Simulation summary

Crystal  System  Theory  Remark  Solute segregation energy to the energetically preferred site from a substitutional site in bulk MoSi₂ (negative if bound) [eV]
W_Mo substitutional defect at the (114) symmetric [11̄0]-tilt grain boundary in C11b MoSi₂  A = 0.81 nm² per solute  RPBE  not checked against measurements  0.01